Calculated properties

Calculations on LiAgTe (lithium silver telluride) in F-43m, cubic with r2SCAN+rVV10 yield a modulus of rigidity (G) of 15 GPa and a Young's modulus of 41 GPa.

With DFT-HSE06, we obtain for WInYBaO6 in R3m, rhombohedral a calculated smallest direct band-gap energy E_g,dir of 2.58 eV.

Calculations on CuZnS2 (copper zinc sulfide) in R3m, rhombohedral with DFT-r2SCAN yield a volume per atom of 18 Å³/atom.

With DFT-r2SCAN, we obtain for Ti2Mg3Sc2B12N in R3m, rhombohedral an incompressibility of 188 GPa.

Calculations on MoSeS in P-6m2 with r2SCAN+D4 yield an incompressibility of 51 GPa.

Calculations on MgV2O5 (magnesium vanadium oxide) in Cmcm, orthorhombic (temperature: 300) with Boltzmann equation in PET-OMat, on a structure that the potential relaxed and DFT didn't yield an average lattice thermal conductivity at room temperature from the Boltzmann transport equation with a machine-learned potential of 4.87 W/m·K, a BTE-calculated κ_latt in the direction of easiest heat flow at room temperature (ML interatomic potential) of 6.14 W/m·K, a smallest eigenvalue of κ_lat (ML potential, phonon BTE, T = 300 K) of 3.21 W/m·K, a MLIP-based Boltzmann-transport lattice thermal conductivity anisotropy (highest/lowest direction) at room temperature of 1.91, an isotopically pure mean κ_L at room temperature (MLIP, BTE) of 4.88 W/m·K and an average phonon linewidth as a percentage of frequency at room temperature from a BTE calculation with a machine learning potential (MLP) of 2.89 %.

Calculations on intermetallic TiTaRe2 in R-3m, rhombohedral (gap: HSE06, wavelength: 365, period: 100, width: 27, height: 150) with r2SCAN, with independent particles yield a Re(ñ) of the film at 365 nm of 4.09 and a thin-film extinction coefficient (k) at λ = 365 nm of 2.72.

Calculations on CuCsGeTeSe2 in P4cc, tetragonal (temperature: 300) with Boltzmann equation in PET-MAD, on a structure that the potential relaxed and DFT didn't yield an average lattice thermal conductivity at room temperature from the Boltzmann transport equation with a machine-learned potential of 0.43 W/m·K, a BTE-calculated κ_latt in the direction of easiest heat flow at room temperature (ML interatomic potential) of 0.68 W/m·K, a smallest eigenvalue of κ_lat (ML potential, phonon BTE, T = 300 K) of 0.30 W/m·K, a MLIP-based Boltzmann-transport lattice thermal conductivity anisotropy (highest/lowest direction) at room temperature of 2.25, an isotopically pure mean κ_L at room temperature (MLIP, BTE) of 0.43 W/m·K and an average phonon linewidth as a percentage of frequency at room temperature from a BTE calculation with a machine learning potential (MLP) of 4.06 %.

With DFT-r2SCAN, we obtain for BiReO4 (bismuth rhenium oxide) in Cmcm, orthorhombic an E_form of -1.6 eV/atom.

With DFT-HSE06, we obtain for calciborite (CaB2O4) a calculated VBM–CBM gap of 7.9 eV.

With r2SCAN+rVV10, we obtain for Cu2HgSiTe3Se in Cm an a-axis lattice thermal conductivity at room temperature (r2SCAN, phonon BTE) of 1.84 W/m·K, a lattice thermal cond. κ_latt ∥ b (T = 300 K, r2SCAN, Boltzmann eq.) of 1.79 W/m·K, a lattice thermal conductivity along the c axis at room temperature (BTE, r2SCAN) of 1.62 W/m·K, a phonon mean free path at 50% cumulative lattice thermal conductivity at room temperature (BTE, r2SCAN) of 52.3 nm, a mean κ_lat at room temperature with no phonon–isotope scattering (r2SCAN phonon BTE) of 1.72 W/m·K and a 4-phonon to total scattering rate ratio for heat-carrying modes (phonon BTE, r2SCAN, 300 K) of 21.7 %.

Calculations on La2IrO6 in P21/c with DFT-r2SCAN yield an incompressibility of 81 GPa.